Calculated properties

Crystal, Method, Remark, 0 K thermochemical threshold energy [eV]
the gas-phase dissociative electron attachment e⁻ + RuCl2(CO)4 → RuCl(CO)4 + Cl⁻, r2SCAN-D4//ωB97X-D3(BJ), not checked against measurements, -0.51